Simulation summary

Q: What does DD-PBE0 on HSE06 geometries give for the Ge–Ti complex (GeAl–TiAl) in AlN (charge -1, spin 1/2, about Cs symmetry, nucleus: Al with 4 N at 1.88 to 1.90 Å, 3.05 Å from the atom with the most spin, mean of 2 alike) (remark: the isotropic part lacks core polarization)?
A: The isotropic ²⁷Al HFCC is 10.9 MHz and the b(²⁷Al) = (A∥ − A_iso)/2 is -0.42 MHz.

Q: What does PBEsol on HSE06 geometries give for the Hf–Si complex (HfAl–SiAl) in α-Al2O3 (charge -1, spin 1/2, about C3 symmetry, nucleus: Al with 6 O at 1.78 to 1.99 Å, 3.0 Å from the atom with the most spin, mean of 3 alike) (remark: this charge is never the stable one; the isotropic part lacks core polarization)?
A: The isotropic ²⁷Al HFCC is 16.3 MHz and the b(²⁷Al) = (A∥ − A_iso)/2 is 0.69 MHz.

Q: What does r2SCAN on HSE06 geometries give for the Al–O complex (Al_La–O_i) in hexagonal La2O3 [#164] (charge +1, spin 1/2, about C1 symmetry, nucleus: Al with 4 O at 1.80 to 1.84 Å, part of the defect, 2.33 Å from the atom with the most spin) (remark: the isotropic part lacks core polarization)?
A: The isotropic ²⁷Al HFCC is -10.5 MHz and the b(²⁷Al) = (A∥ − A_iso)/2 is 0.43 MHz.

Q: What does DD-PBE0 on HSE06 geometries give for the Al–F complex (AlZr–FO) in baddeleyite (ZrO2) (charge +1, spin 1/2, on the O site with 3 Zr at a mean 2.09 Å, about C1 symmetry, nucleus: Al with 5 O at 1.85 to 1.98 Å, part of the defect, 2.93 Å from the atom with the most spin) (remark: a lower, rearranged state exists; the isotropic part lacks core polarization)?
A: The isotropic ²⁷Al HFCC is -4.94 MHz and the b(²⁷Al) = (A∥ − A_iso)/2 is 0.47 MHz.